K4Ta3NbO12 (Im-3m) by LDA => formation energy per atom -3.00 eV/atom